Simulation summary

- Pbcn Hf₀.₅Zr₀.₅O₂ (010) slab in vacuum (5 cation layers), 4.9 x 5.7 x 5.2 Å reference cell for hkl, interleaved Hf and Zr planes, uncovered surfaces: r²SCAN+rVV10 (remark: not checked against measurements) surface stress along the cell's 4.95 Å edge (positive if tensile) 1.16 N/m, surface stress perpendicular to the cell's 4.95 Å edge (positive if tensile) 3.28 N/m, magnitude of the shear surface stress along the cell's 4.95 Å edge 0.25 N/m